Calculated properties

Calculations on W on Ga's site in β-Ga2O3 (C2/m) (charge 0, spin 3/2, on the Ga site with 6 O at a mean 2.00 Å, about Cs symmetry, nucleus: Ga with 4 O at 1.82 to 1.86 Å, 3.4 Å from the atom with the most spin, mean of 2 alike) with r2SCAN on HSE06 geometries (remark: the isotropic part lacks core polarization; in a test radical the isotropic part was over 25% off the all-electron value) yield a ⁶⁹Ga isotropic hyperfine coupling of 35.2 MHz and a b(⁶⁹Ga) (axial hf term, A∥ = a + 2b) of 0.96 MHz.
With r2SCAN+rVV10, we obtain for an interstitial Cl atom in ordered AlSb0.75As0.25 (#215) (an ordered alloy) a Bader charge of the Cl atom in charge state +1 of -0.73 e and a Bader charge of the Cl atom in charge state -1 of -1.04 e.
With rev-vdW-DF2, we obtain for NH + O → OH + N, all adsorbed, on Si-terminated HfSi(210) (axes b < c < a) (remark: this method missed its lab check) an activation energy relative to the separately adsorbed reactants of 1.80 eV.
With HSE06 on r2SCAN geometries, we obtain for an O atom (bonded to 2 In and 1 Ga; 3.06 Å from the defect) at an O vacancy holding one H (charge -1; as H on metal; the missing O was bonded to 2 In and 1 Ga; nearest metals Ga at 1.9 Å, In at 2.1 Å, In at 2.3 Å, In at 3.2 Å and Ga at 3.3 Å) in amorphous In-Ga oxide (In:Ga = 2:1) (remark: such values missed their lab check; a learned potential made the glass; metals trap two of the electrons, and in HSE06 such forms are almost never as stable as charge +1) a ¹⁷O NMR quadrupolar coupling parameter C_Q of 4.18 MHz.
Calculations on the gas-phase metathesis CpNi(C₃H₅) + BCl3 → CpNiCl + BCl2CH2CHCH2 with transition-state theory with Eckart tunneling on ωB97M-V//ωB97X-D3(BJ) (remark: not checked against measurements; spin-contaminated; needs a change of spin, so may be far slower) yield a log₁₀ reaction probability per collision (100 °C, singlet surface, high-pressure limit) of -10.4, a log₁₀ reaction probability per collision (200 °C, singlet surface, high-pressure limit) of -9.4, a log₁₀ reaction probability per collision (300 °C, singlet surface, high-pressure limit) of -8.8 and a log₁₀ reaction probability per collision (400 °C, singlet surface, high-pressure limit) of -8.3.
With r2SCAN on HSE06 geometries, we obtain for substitutional Be on the Al site complexed with a N vacancy in wurtzite aluminum nitride (charge +1, spin 1/2, about Cs symmetry, nucleus: Al with 4 N at 1.88 to 1.91 Å, 3.0 Å from the atom with the most spin, mean of 2 alike) a net unpaired spin inside the atomic Voronoi polyhedron of 0.005 electrons.
With rev-vdW-DF2, we obtain for subsurface N interstitial at the Si-terminated (112) surface of tetragonal WSi2 (the most weakly bound atom of an adsorbed layer of 4.8 N atoms/nm² (4 per cell), with the others left on the surface, most stable site up to 2.15 Å deep) (remark: this method missed its lab check on pure metals) a ΔE relative to on-surface N of 1.67 eV.
Calculations on substitutional Pt on the Zr site in monoclinic zirconia (#14) (charge +1, spin 1/2, about C1 symmetry, nucleus: O with 1 Pt at 1.96 Å and 2 Zr at 2.06 to 2.18 Å, 2.71 Å from the atom with the most spin) with DD-PBE0 on HSE06 geometries yield a ¹⁷O A_iso of -2.51 MHz, a uniaxial hyperfine constant b of the oxygen-17 nucleus (A∥ = a + 2b) of -4.43 MHz, a nuclear quadrupole coupling constant of ¹⁷O of -7.79 MHz and a net unpaired spin inside the atomic Voronoi polyhedron of 0.024 electrons.
Calculations on PH3 on Si(111) terminated by one OH group per surface Si atom (coverage 0.87 per nm², intact) with RPBE-D3//r2SCAN+rVV10 (remark: not checked against measurements; an idealized termination) yield a binding energy to the surface (negative if bound) of -0.26 eV.
With DD-RSH-CAM, we obtain for an interstitial P atom in ordered GeSe0.25S0.75 (#2) (an ordered alloy) a shortest P–S bond length, q = +3 of 2.10 Å, a shortest P–S bond length, q = +1 of 2.08 Å, a shortest P–S bond length, q = 0 of 2.04 Å and a shortest P–S bond length, q = -1 of 2.04 Å.
With hybrid DFT (HSE06), we obtain for Fe on Si's site in 3C-SiC (F-43m) (3C polytype, charge +1, spin 1/2, about D2d symmetry, nucleus: Si with 4 C at 1.88 to 1.92 Å, 3.09 Å from the atom with the most spin, mean of 4 alike) (remark: the ground state is unsure; may be spin-contaminated; the isotropic part lacks core polarization) a ²⁹Si A-tensor principal component of least magnitude of -25.6 MHz, a middle principal silicon-29 HFC value by magnitude of -26.5 MHz and a ²⁹Si principal hyperfine coupling constant of largest magnitude of -32.5 MHz.
With HSE06-D3(BJ)//r2SCAN+rVV10, we obtain for the etch step (*O)SiF3 + HF(g) + HF(g) → *OH + HF(g) + SiF4(g) (HF breaking the last Si-O back bond, with a second HF as the proton's relay; once the site has reacted with 2 HF; the site also has a dative bond to *NH2) on a-Si2N2O with coverages of 1.7 nm⁻² for NH2, 3.4 nm⁻² for OH and 3.4 nm⁻² for NH (at the Si that starts bonded to F at 1.64, F at 1.64, F at 1.67, N at 1.75 and O at 1.77 Å, whose 1.77 Å bond breaks, 1.18 nm² cell) (remark: r2SCAN+rVV10 missed its lab check on barriers; a higher saddle may lie on the way; a proton is already shared or passed in the adsorbed state; its edge-sharing tetrahedra may be unusually reactive; one patch of a glass that a learned potential made; one site of one small amorphous model; other bonds change too; the reference surface relaxed to a lower form; the relay never takes the proton; the surface is metastable, as it has a lower form) an E_a (from the adsorbed state) of 1.92 eV.
Calculations on one impact of a neutral 25 eV Ar atom on Si3N4(0001) (β phase, OH coverage: 6.0 nm⁻², NH coverage: 6.0 nm⁻²) (incident along the normal, on a line that passes 1.51 Å from H 1.1 Å above the top and 0.44 Å from H 0.5 Å above the top, slab at 0 K, depths below the host's highest atom, negative above it) with r2SCAN molecular dynamics (remark: one trajectory, not a mean) yield a depth coordinate of the projectile at time 1.2 fs of -3.66 Å, a depth coordinate of the projectile at time 7.1 fs of -3.01 Å, a depth coordinate of the projectile at time 13 fs of -2.36 Å, a depth coordinate of the projectile at time 19 fs of -1.74 Å, a depth coordinate of the projectile at time 24.9 fs of -1.24 Å and a depth coordinate of the projectile at time 26.6 fs of -1.13 Å.
Calculations on 4H-SiC (space group P6₃mc) in which Se replaces 2.78% of the Si atoms (1.3×10²¹ cm⁻³) (periodic array of neutral dopants, site beside 4 C (quasi-cubic), at the undoped r2SCAN lattice, site symmetry 3m, no spin-orbit coupling) with DFT (r2SCAN) (remark: not checked against measurements; another form is close in energy, and other methods may prefer it) yield a shift of the lowest split CBM level upon doping of -0.789 eV, a spectral weight of the lowest sublevel of the split CBM of 7 %, a ΔE_C on doping, 2nd-lowest sublevel of the split edge of -0.211 eV, a spectral weight of the second-lowest level of the split conduction band edge of 70 %, a shift ΔE of the third-lowest CBM-derived level upon doping of 0.340 eV and a weight of the third-lowest level split from the CBM of 17 %.
Calculations on the etch step (*O)SiF2(CH3) + HF(g) + NH3(g) → *OH + NH3(g) + SiF3(CH3)(g) (HF breaking the last Si-O back bond, with NH3 as the proton's relay) on α-cristobalite SiO2(101) surface with 4.9 single silanols/nm² (1.63 nm² cell) with r2SCAN+rVV10 (remark: the saddle covers only a later part of the step) yield a vibrational zero-point correction to the saddle-point energy relative to the infinitely separated reactants of 0.18 eV.
With rev-vdW-DF2, we obtain for the reaction Rh(CH3C(O)CHC(CH2)O)(C2H4)2* → Rh(C2H4)2* + CH3C(O)CHC(CH2)O* on Rh(100) (remark: this method missed its lab check; the barrier may be too low, as DFT didn't follow the whole path; the saddle is mainly another motion than the bond's breaking) an activation energy from the adsorbed reactant of 0.51 eV.